Within EAM (force field), Co2Ni3Cu3 in P4mm (biaxial ε_∥ = +1%, (110) plane) is found to have an energy relative to the unstrained cell of 1.070 meV/atom and a mean in-plane stress, positive in tension of 1.470 GPa.

Within PET-MAD-S 1.6 (machine-learned potential), Sn8SSe3Te4 in C2/m is found to have a shear modulus (Hill average) of 22.69 GPa and a Young's modulus (Hill average) of 57.86 GPa.